transition-state theory on HSE06-D3(BJ)//r²SCAN+rVV10 with a CCSD(T) cluster correction run on Si(110):H (1 H per top Si), etch step (*Si)(*SiH)SiF2 + HF(g) → (*Si)SiF3 + *SiH2 (HF breaking the Si-Si chain bond; once the site has reacted with 1 HF), 1.25 nm² surface cell (remark: r2SCAN+rVV10 missed its lab check on barriers) finished: log10(r/s⁻¹) for barrier crossing per vacant site from the gas at 1 Torr and 25 °C = -19.4, log10(r/s⁻¹) for barrier crossing per vacant site from the gas at 1 Torr and 250 °C = -10.0, log10(r/s⁻¹) for barrier crossing per vacant site from the gas at 1 Torr and 600 °C = -4.9, log10(k/s⁻¹) for barrier crossing from the adsorbed state at 25 °C = -13.7, log10(k/s⁻¹) for barrier crossing from the adsorbed state at 250 °C = -3.0
transition-state theory on r²SCAN+rVV10 run on amorphous SiO2 with an areal OH density of 4.1 groups/nm², reaction O-H* + SiH4 → O-SiH3* + H2 (first ligand exchange), 1.45 nm² surface cell (remark: this method missed its lab check on barriers; one patch of a glass that a learned potential made) finished: log10(rate/s⁻¹) per free site from the gas at 1 Torr, 100 °C = -12.5, log10(rate/s⁻¹) per free site from the gas at 1 Torr, 200 °C = -9.5, log10(rate/s⁻¹) per free site from the gas at 1 Torr, 300 °C = -7.5, log10(rate/s⁻¹) per free site from the gas at 1 Torr, 400 °C = -6.0, log10(k/s⁻¹) from the adsorbed state at 100 °C = -7.2, log10(k/s⁻¹) from the adsorbed state at 200 °C = -3.4